* monoclinic La2Si2O7 (001)/orthorhombic BaCu2Se2 (100) interface: r²SCAN+rVV10 with HSE06 band edges hole barrier from La2Si2O7 into BaCu2Se2 -3.15 eV, electron barrier from BaCu2Se2 into La2Si2O7 2.11 eV
* rhombohedral RbTmO2 (0001)/cubic Ge (111) interface: r²SCAN+rVV10 with HSE06 band edges (remark: 4f levels left out) hole barrier from RbTmO2 into Ge -1.07 eV, electron barrier from Ge into RbTmO2 3.38 eV
* Ru (0001)/YF3 (001) interface: r²SCAN+rVV10 with HSE06 band edges Schottky barrier height for electrons 4.21 eV
* NiSi2 (111)/single-layer WS2: r²SCAN+rVV10 unrelaxed separation energy per unit area 0.350 J m-2, interlayer distance 3.17 Å, WF of the contact 4.66 eV, change in vacuum level upon adsorption of the 2D material -0.0492 eV
* amorphous Hf0.7Sc0.3O1.13N0.48–GaN interface: r²SCAN with hybrid band edges (remark: a learned potential made the glass) valence-edge offset (barrier for holes) 0.0750 eV
* Ir (111)/LaPO4 (001) interface: r²SCAN+rVV10 interfacial distance 2.02 Å
* fcc Pd (110) on top of perovskite LaRhO3 (100): r²SCAN+rVV10 shortest nearest-neighbour distance across the interface 1.95 Å, interfacial dipole energy 0.270 eV
* F-43m BP(110) on Immm RbO(011): r²SCAN+rVV10 with HSE06 band edges hole barrier from BP into RbO -0.357 eV, electron barrier from RbO into BP -1.91 eV
* rhombohedral RbHoS2 (0001) contacted by fcc Au (111), lattice match 2: r²SCAN+rVV10 with HSE06 band edges (remark: this method failed a lab check: a barrier's change between two metals on one substrate; 4f levels left out) Schottky barrier height for electrons 2.87 eV, Schottky barrier height for holes 0.284 eV
* In0.75Ga0.25As/GaSb on InAs0.875P0.125(001): HSE06 with spin–orbit coupling electron barrier from In0.75Ga0.25As into GaSb 0.910 eV, hole barrier from In0.75Ga0.25As into GaSb -0.572 eV, calculated Eg(In0.75Ga0.25As) 0.288 eV, calculated Eg(GaSb) 0.627 eV
* hexagonal YB2 (10-11) on top of tetragonal Na2HgO2 (110), lattice match 4: r²SCAN+rVV10 (remark: this method failed a lab check: work of separation) work per unit area to separate the interface into two free surfaces 3.07 J m-2
* cubic Na2S (110) contacted by cubic Ir (110), lattice match 2: r²SCAN+rVV10 with HSE06 band edges (remark: this method failed a lab check: a barrier's change between two metals on one substrate) Schottky barrier height for electrons 0.406 eV, Schottky barrier height for holes 3.18 eV